First-principles data

According to r2SCAN+rVV10, a zero-bias junction of FE Hf0.5Zr0.5O2(001) (Pca2_1) with N-terminated TiN(111) on both sides (8 cation planes thick, ordered alloy, rock-salt TiN strained to fit the film, abrupt single-domain model, polarization counted from cubic fluorite, with 1/2 O added and 1/2 H added for each outermost cation at its top interface, at the bottom electrode) (remark: this method missed its lab check; an electrode reconstructed; includes any change in the interface's bonding) has a change in the electron barrier on polarization switching (pointing away from the electrode minus toward it) of -2.25 eV and an effective screening length of -0.161 Å.